Computed values

an O-vacancy defect with NH added, near the a-SiO2/a-InGaZnO4 heterointerface (distance from interface 1 into the amorphous SiO2: 1.6 Å) was studied in DFT-HSE06 (remark: one site in one model; a nearby site is lower; a lower state of another sort isn't counted; the passivant doesn't stay bonded at the defect; not checked against measurements), where its E_bind (>0 = bound) relative to free NH•, charge +1 before and after equals 5.26 eV.
an O vacancy with added NH near the interface of amorphous Al2O3 on ZnO(11-20) (distance from interface 1 into the amorphous Al2O3: 0.5 Å) was studied in HISS (remark: one site in one model; not checked against measurements), where its E_bind (>0 = bound) relative to free NH•, charge 0 before and after equals 6.23 eV.